Calculated properties

compound, system, functional, remark, result
"aqueous Si(GeH₃)(OH)₂-GeH₃ + HF reaction (Si–Ge cleavage, SiGe cluster model)", "no extra explicit waters, [etchant] = 1 mol/L, direct path with no adduct formed", ωB97M-V/SMD//B3LYP-D4, this method missed its lab check, "electronic energy of the reactant complex relative to the isolated reactants -29.9 kJ mol⁻¹; apparent electronic barrier ΔE‡ from the separated reactants, Si-F forms, Si-Ge breaks and H transfer 126.3 kJ mol⁻¹; relative electronic energy of the product complex (separated reactants set to zero) -152.2 kJ mol⁻¹"
"aqueous cleavage of the Ga-O bond of Ga(OH)2(H2O)-OSn(OH)3 (a cluster model of an oxide of In, Ga, Zn or Sn, such as IGZO or ITO) by oxalic acid", "3 additional explicit water molecules, 1 M etchant, pathway in which the metal first binds the incoming group", ωB97M-V/SMD//B3LYP-D4, "this method missed its lab check; includes the metal's uptake of water; the metal may hold too few waters; forms with a further bridge, which can be much lower, were left out", electronic energy of the reactant complex relative to the isolated reactants -176.3 kJ mol⁻¹; electronic energy of TS3 (Ga-O bond cleavage) relative to the separated reactants -176.9 kJ mol⁻¹
the aqueous cleavage of the Si-N bond of Si(OH)3-NHSiH3 (a cluster model of silicon nitride) by HF2⁻, "1 further explicit water, etchant at 1 mol/L, associative path", ωB97M-V/SMD//B3LYP-D4, "this method missed its lab check; with so few waters the separated reactants lie too high, so the etchant seems too reactive", electronic energy of the reactant complex relative to the isolated reactants -54.3 kJ mol⁻¹; electronic energy of the first saddle point (Si–F bond formation) measured from the separated reactants -23.1 kJ mol⁻¹; electronic energy change from the separated reactants to the first intermediate (adduct) -49.0 kJ mol⁻¹; electronic energy of TS2 (2 H transfers) relative to the separated reactants -3.1 kJ mol⁻¹; electronic energy of the adduct intermediate IM2 with respect to the separated reactants -74.2 kJ mol⁻¹; electronic energy of TS3 (Si-N bond cleavage) relative to the separated reactants -63.2 kJ mol⁻¹
reaction in which H₂O₂ in water oxidizes the gallium–phosphorus bond of the GaP model cluster Ga(OH)₂(H₂O)-PH₂, "explicit solvation by 2 extra waters, 1 molar etchant, oxidation in more than one elementary step", ωB97M-V/SMD//B3LYP-D4, this method missed its lab check; includes the metal's uptake of water; the metal may hold too few waters, "electronic energy of the reactant complex relative to the isolated reactants -69.4 kJ mol⁻¹; ΔE_elec of TS1 (Ga–O formation, 2 H transfers) vs. separated reactants -5.6 kJ mol⁻¹; first-intermediate electronic energy (after the metal binds a new group other than water, before bond cleavage) referenced to the reactants at infinite separation -58.5 kJ mol⁻¹; electronic energy of TS2 (2 H transfers) relative to the separated reactants 27.4 kJ mol⁻¹; electronic energy, with respect to the isolated reactants, of the second intermediate with the bond unbroken and a new group other than H2O bound to the metal centre -39.2 kJ mol⁻¹; relative electronic energy of the product complex (separated reactants set to zero) -395.0 kJ mol⁻¹"
aqueous Si-Cl hydrolysis on post-halogen-etch Si (Si(SiH₃)₃-Cl cluster) with H₃O⁺ as the acid, "extra explicit waters: 4, etchant: 1 M, mechanism: associative", ωB97M-V/SMD//B3LYP-D4, "this method missed its lab check; probably too high, as the hydronium must stay beside the bond", electronic energy of the reactant complex relative to the isolated reactants -29.5 kJ mol⁻¹; electronic energy of the first saddle point (Si–O bond formation) measured from the separated reactants -19.7 kJ mol⁻¹; relative electronic energy of the adduct intermediate (separated reactants set to zero) -22.7 kJ mol⁻¹; electronic energy of the second transition state (Si–Cl bond breaking with 2 hydrogen transfers) with respect to the isolated reactants -9.8 kJ mol⁻¹; relative electronic energy of the product complex (separated reactants set to zero) -20.8 kJ mol⁻¹
reaction in which H₂SO₅ in water oxidizes the silicon–germanium bond of the SiGe model cluster Si(GeH₃)(OH)₂-GeH₃, "1 mol dm⁻³ preassociated etchant, 3 further water molecules treated explicitly, oxidation in more than one elementary step", ωB97M-V/SMD//B3LYP-D4, this method missed its lab check, "electronic energy of the reactant complex relative to the isolated reactants -49.2 kJ mol⁻¹; electronic energy of the first transition structure (Si–O formation accompanied by H transfer) measured from the reactants at infinite separation 5.0 kJ mol⁻¹; relative electronic energy of the adduct intermediate (separated reactants set to zero) -10.6 kJ mol⁻¹; electronic energy of the second transition state relative to the separated reactants (Ge-O forms, Si-Ge breaks, O-O breaks and 2 H transfers) 30.0 kJ/mol; relative electronic energy of the product complex (separated reactants set to zero) -537.3 kJ mol⁻¹"
the aqueous oxidation of the Ge-Si bond of GeH(SiH3)2-SiH3 (a cluster model of SiGe) by H2SO5, "3 further explicit waters, etchant at 1 mol/L, its parts already together, one-step oxidation", ωB97M-V/SMD//B3LYP-D4, this method missed its lab check, electronic energy of the reactant complex relative to the isolated reactants -19.4 kJ mol⁻¹; relative electronic energy of the product complex (separated reactants set to zero) -472.9 kJ mol⁻¹
the aqueous cleavage of the Sc-N bond of ScF2(H2O)-NHSc(OH)2(H2O) (a cluster model of ScN) by HF with H3O⁺, "3 further explicit waters, etchant at 1 mol/L, its parts already together, a path on which the metal first binds the new group", ωB97M-V/SMD//B3LYP-D4, "this method missed its lab check; includes the metal's uptake of water; the metal may hold too few waters; forms with a further bridge, which can be much lower, were left out", "electronic energy of the reactant complex relative to the isolated reactants -260.2 kJ mol⁻¹; electronic energy of the first saddle point (Sc–F bond formation) measured from the separated reactants -233.3 kJ mol⁻¹; ΔE_elec (separated reactants → INT, bond intact, new metal-bound group other than H2O) -284.9 kJ mol⁻¹; electronic energy of the second transition state (Sc–N bond breaking with hydrogen transfer) with respect to the isolated reactants -222.6 kJ mol⁻¹; relative electronic energy of the product complex (separated reactants set to zero) -344.5 kJ mol⁻¹"